With rev-vdW-DF2, we obtain for the band of the O-H stretch of hydrogen-bonded OH bonded to Ge (the lower in wavenumber of 2 such; one mode per cell) at the reacting site after the step Ge-O-H* + Hf(NMe2)4 → Ge-O-Hf(NMe2)3* + HNMe2 (earlier: GeCl4 binds at O-H and loses Cl as HCl, then H2O replaces the grafted group's Cl with OH, releasing HCl (three times)) on OH-terminated α-cristobalite SiO2(101) with 4.9 single Si-OH groups per nm² (A_cell = 1.6 nm²) (remark: the product may have lower forms) a ⟨d⟩ of the stretching bonds of 1.013 Å.